Simulation summary

cubic lead sulfide (100) on tetragonal Ga2AsP(100) [zincblende (110)]
functional: r2SCAN+rVV10 with HSE06 band edges
VBO (PbS − Ga2AsP): 0.0235 eV
CBO (PbS − Ga2AsP): -1.29 eV

hexagonal carbon(0001)/orthorhombic aluminum tantalate (010)
functional: r2SCAN+rVV10
remark: this method failed a lab check: work of separation
work of separation (WoS): 0.396 J m⁻²

orthorhombic tin monosulfide (100)/tetragonal tin dioxide (110)
functional: r2SCAN+rVV10
work of separation (WoS): 0.667 J m⁻²
shortest nearest-neighbour distance across the interface: 2.11 Å
interface dipole (ID): -1.79 eV

tetragonal ordered Mg0.5Hg0.5Se (I-42d)
functional: DFT (r2SCAN)
bulk modulus B: 49 GPa

cubic lithium(110)/hexagonal tungsten carbide (10-10), coincidence cell 2
functional: r2SCAN+rVV10
work of separation (WoS): 2.90 J m⁻²
shortest nearest-neighbour distance across the interface: 2.22 Å
work function of Li minus that of WC: -2.13 eV

cubic scandium trialuminide (111)/orthorhombic dicalcium silicate (010), coincidence cell 2
functional: r2SCAN+rVV10
shortest nearest-neighbour distance across the interface: 1.82 Å
interface dipole (ID): 2.01 eV

cubic SrMg(110)/cubic ZrCoBi(110)
functional: r2SCAN+rVV10
remark: this method failed a lab check: work of separation
work of separation (WoS): 1.83 J m⁻²

tetragonal zirconia(100) on tetragonal bismuth oxyfluoride (001), coincidence cell 2
functional: r2SCAN+rVV10 with HSE06 band edges
VBO (ZrO2 − BiOF): 0.891 eV
CBO (ZrO2 − BiOF): 2.38 eV

Pnma PtSi(011) on Cm ScAl3N4(010) [wurtzite (11-20)]
functional: r2SCAN+rVV10
shortest nearest-neighbour distance across the interface: 1.73 Å
interface dipole (ID): 1.68 eV

Pm-3m YZn(100) on Fm-3m TaN(100)
functional: r2SCAN+rVV10
work of separation (WoS): 2.70 J m⁻²
shortest nearest-neighbour distance across the interface: 2.39 Å
work function of YZn minus that of TaN: 0.130 eV

Ta(110) on HfO2(210) (polar orthorhombic hafnia structure)
functional: r2SCAN+rVV10 with HSE06 band edges
ΦBn: 1.92 eV

cubic vanadium(110)/orthorhombic barium titanate (100), coincidence cell 2
functional: r2SCAN+rVV10
shortest nearest-neighbour distance across the interface: 2.03 Å
interface dipole (ID): 0.925 eV

hexagonal zirconium(10-10)/monoclinic germanium disulfide (001), coincidence cell 2
functional: r2SCAN+rVV10
shortest nearest-neighbour distance across the interface: 2.51 Å
interface dipole (ID): -0.902 eV

tetragonal MnIr(110)/tetragonal indium(110)
functional: r2SCAN+rVV10
work of separation (WoS): 2.92 J m⁻²
shortest nearest-neighbour distance across the interface: 2.69 Å
work function of MnIr minus that of In: 0.761 eV

orthorhombic copper germanium telluride (010)/cubic magnesium ditelluride (100)
functional: r2SCAN+rVV10
remark: this method failed a lab check: work of separation
work of separation (WoS): 0.285 J m⁻²

hexagonal lithium peroxide (10-10) on cubic germanium(110)
functional: r2SCAN+rVV10 with HSE06 band edges
VBO (LiO − Ge): -1.18 eV
CBO (LiO − Ge): 2.52 eV

cubic lithium chloride (100) on cubic strontium oxide (100)
functional: r2SCAN+rVV10 with HSE06 band edges
VBO (LiCl − SrO): -0.371 eV
CBO (LiCl − SrO): 2.75 eV

cubic holmium arsenide (100)/monoclinic arsenic trisulfide (010)
functional: r2SCAN+rVV10
remark: this method failed a lab check: work of separation
work of separation (WoS): 0.490 J m⁻²

tetragonal tin(100)/cubic aluminum arsenide (110)
functional: r2SCAN+rVV10
remark: this method failed a lab check: work of separation
work of separation (WoS): 0.792 J m⁻²

bilayer SbS2
functional: r2SCAN+rVV10
out-of-plane interlayer stiffness: 53.5 GPa/nm
shear stiffness per unit area: 12.3 GPa/nm
vdW gap between facing atomic planes: 2.12 Å

monoclinic lanthanum niobate (110) on cubic boron arsenide (110)
functional: r2SCAN+rVV10 with HSE06 band edges
VBO (LaNbO4 − BAs): -0.941 eV
CBO (LaNbO4 − BAs): 2.57 eV

a-ZrO2–NbRh interface
functional: r2SCAN with HSE06 band edges
remark: a learned potential made the glass; doubtful
ΦBp: 3.83 eV

rhombohedral antimony telluride (0001) on hexagonal cadmium selenide (10-10), coincidence cell 3
functional: r2SCAN+rVV10 with HSE06 band edges
VBO (Sb2Te3 − CdSe): 0.802 eV
CBO (Sb2Te3 − CdSe): -0.444 eV

monolayer HfS2 on AuIn2(111)
functional: r2SCAN+rVV10 with HSE06 band edges
remark: this method failed a lab check: a barrier's change between two contacts, against spectra
ΦBn: 0.275 eV
ΦBp: 1.78 eV

tetragonal CuPN2(110) on monoclinic bismuth scandate (010)
functional: r2SCAN+rVV10 with HSE06 band edges
VBO (CuPN2 − BiScO3): 1.74 eV
CBO (CuPN2 − BiScO3): 1.44 eV

cubic silver(100)/tungsten(100) (Im-3m), coincidence cell 2
functional: r2SCAN+rVV10
work of separation (WoS): 2.74 J m⁻²
shortest nearest-neighbour distance across the interface: 2.70 Å
work function of Ag minus that of W: -0.142 eV

monoclinic boron carbide (010)/monoclinic yttrium tantalate (010)
functional: r2SCAN+rVV10
work of separation (WoS): 1.69 J m⁻²
shortest nearest-neighbour distance across the interface: 1.42 Å
interface dipole (ID): -0.0513 eV

cubic platinum(111)/monoclinic ScAl3N4(010) [wurtzite (11-20)]
functional: r2SCAN+rVV10
shortest nearest-neighbour distance across the interface: 2.02 Å
interface dipole (ID): 1.80 eV

monolayer magnesium iodide stacked on monolayer MoSeTe
functional: r2SCAN+rVV10 with HSE06 band edges
CBO (MgI2 − MoSeTe): 0.857 eV

cubic xenon(110) on orthorhombic indium monosulfide (101)
functional: r2SCAN+rVV10 with HSE06 band edges
VBO (Xe − InS): -2.37 eV
CBO (Xe − InS): 2.71 eV

LaOCl on GeSe
functional: r2SCAN+rVV10 with HSE06 band edges
CBO (LaOCl − GeSe): 0.990 eV

junction between In0.3125Al0.4375Ga0.25As0.625Sb0.375 and Al0.625Ga0.375As0.125Sb0.875, (001) orientation, at the in-plane lattice constant of InAs
functional: HSE06 + SOC
CBO (Al0.625Ga0.375As0.125Sb0.875 − In0.3125Al0.4375Ga0.25As0.625Sb0.375): 0.627 eV
VBO (In0.3125Al0.4375Ga0.25As0.625Sb0.375 − Al0.625Ga0.375As0.125Sb0.875): -0.163 eV
theoretical energy gap of In0.3125Al0.4375Ga0.25As0.625Sb0.375: 0.881 eV
theoretical energy gap of Al0.625Ga0.375As0.125Sb0.875: 1.35 eV